Calculations on C₆Ge₂Hf₂Ta₅ (P-3m1, #164) with r2SCAN+rVV10 yield a volume of 12.6 Å³ per atom. With hybrid DFT (HSE06), we obtain for Ba₃OSi (P6₃cm, #185) a magnetic moment of 0.00 μB per atom.